Calculated properties

fluorite CoSi$_2$ Σ11 (113)[1$\bar{1}$0] STGB containing W substituted for Si, number of solute atoms per unit GB area = 1.07 nm⁻² by RPBE (remark: not checked against measurements) -> lowest segregation energy relative to the same kind of site in bulk CoSi$_2$ (negative if bound) -0.22 eV